Crystal	Space group	System	Functional	Remark	Result
hexagonal CoNiAl<sub>6</sub>	P-6m2	Pt<sub>Ni</sub> center, substituted fraction x = 1/4	r²SCAN	-	substitutional energy -0.94 eV
rhombohedral Ba<sub>3</sub>SrPt<sub>3</sub>	R-3	(11-20) surface, slab thickness = 9.3 Å	DFT-LDA	doubtful: it includes the strain energy of another functional's geometry	surface formation energy 0.71 J/m²
La2Ir	P-3m1	(10-10) surface, 10.9 Å film	vdW-DF	-	density of states within about 0.2 eV of the Fermi energy 1.056 states/eV per atom
orthorhombic NbIr	Pmma	Hf<sub>Nb</sub> center (site 1 of 2), substituted fraction x = 1/12	r²SCAN	-	unit cell dimension a 13.75 Å; lattice constant b 2.877 Å; c 4.846 Å; average distance from the impurity site to the 12 nearest atoms 2.853 Å; atomic volume change ΔΩ/Ω<sub>0</sub> 0.736 %
trigonal Ga<sub>3</sub>As<sub>2</sub>Sb	P31m	-	r²SCAN	-	volume 24.7 Å³ per atom
In2GaPSb2	P3m1	(11-20) surface, 6.5 Å film	GGA-PBEsol	-	electron affinity (EA) 4.58 eV
Sr2ZnPAs	Cmc21	(110) surface, 4.1 Å film	r2SCAN+D3(BJ)-ATM	-	surface formation energy 0.82 J/m²
hexagonal Hf<sub>5</sub>GaSb<sub>3</sub>	P6<sub>3</sub>/mcm	Bi<sub>Sb</sub> center, substituted fraction x = 1/12	GGA-PBEsol	-	substitutional energy 0.93 eV
triclinic Rh<sub>8</sub>PbGe<sub>5</sub>Si<sub>2</sub>	P1	intermediate pair configuration	HSE	-	density of states within about 0.4 eV of the Fermi energy 0.323 states/eV per atom
monoclinic BaNbP<sub>2</sub>O<sub>8</sub>	C2/m	Va<sub>O</sub><sup>0</sup> center (site 1 of 3), calculated in a cell of 36 atoms	HISS	-	density of states within about 0.4 eV of the Fermi energy 0.144 states/eV per atom
WPd4	I4/m	(001) surface, 5.7 Å film	HISS+SOC	doubtful: it includes the strain energy of another functional's geometry	surface formation energy 2.05 J/m²
Fe4ZnGa	C2/m	(110) surface, 14.0 Å film	HISS	-	net spin moment 1.87 μB/atom
tetragonal BeZnSn<sub>2</sub>As<sub>4</sub>	I-4	Bi<sub>Sn</sub> center (site 1 of 2), substituted fraction x = 1/10	B1WC	doubtful: a hybrid seldom loses a moment, so this one has probably kept a false state from its start	theoretical maximum bandgap in the neighbourhood of the Fermi energy 0.674 eV; theoretical gap between the highest occupied and lowest unoccupied levels 0.000 eV; net spin magnetisation per cell 0.000 Bohr magnetons; maximum local spin moment 0.000 Bohr magnetons
hexagonal Cu<sub>3</sub>Ge	P6<sub>3</sub>/mmc	Li<sub>Cu</sub> center, substituted fraction x = 1/18	AM05	doubtful: it includes the strain energy of another functional's geometry	substitutional energy -0.44 eV
NbNiGe	Pnma	(100) surface, 12.5 Å film	optB86b-vdW	doubtful: it includes the strain energy of another functional's geometry	surface formation energy 2.80 J/m²
PtNi3	I4/mmm	(100) surface, 3.6 Å film	r2SCAN+rVV10	doubtful: it includes the strain energy of another functional's geometry	surface formation energy 2.68 J/m²
monoclinic Ba<sub>3</sub>Sr<sub>3</sub>Ta<sub>2</sub>N<sub>6</sub>	Pm	-	LAK	doubtful	hole conductivity effective mass (directional harmonic mean) 1.393 m0
monoclinic NaO<sub>2</sub>Cl	C2/c	(100) surface, slab thickness = 8.7 Å	HSE	-	theoretical minimum direct band gap 4.636 eV
Sc5ZrP6	C2/m	-	PET-OMat-S (machine-learned potential)	-	Voigt–Reuss–Hill shear modulus 64.38 GPa; polycrystalline Young's modulus (Hill) 158.8 GPa; polycrystalline Poisson's ratio ν (Hill average) 0.233; polycrystalline longitudinal elastic wave velocity v<sub>l</sub> 7.058 km/s; transverse sound velocity v<sub>t</sub> of the polycrystalline aggregate 4.162 km/s; Debye temperature from elastic wave velocities 517.4 K
monoclinic Cu<sub>2</sub>Ru<sub>3</sub>O<sub>8</sub>	C2/m	-	DFT-LDA	-	theoretical energy gap 0.00 eV
triclinic Ag<sub>4</sub>ZnCdSi<sub>2</sub>S<sub>4</sub>Se<sub>4</sub>	P1	-	GGA-PBEsol	-	volume 22.4 Å³ per atom
orthorhombic Ti<sub>4</sub>BN<sub>2</sub>	Cmcm	As<sub>N</sub> center, substituted fraction x = 1/12	TM	-	density of states within about 0.4 eV of the Fermi energy 0.489 states/eV per atom
rhombohedral Ni<sub>3</sub>Ag<sub>3</sub>Sn<sub>2</sub>	R-3m	(11-20) surface, slab thickness = 4.3 Å	r2SCAN+rVV10	-	density of states within about 0.2 eV of the Fermi energy 0.574 states/eV per atom
monoclinic Sr<sub>2</sub>SnS<sub>3</sub>	C2/c	(001) surface, slab thickness = 4.0 Å	r2SCAN+rVV10	-	electron affinity (EA) 2.85 eV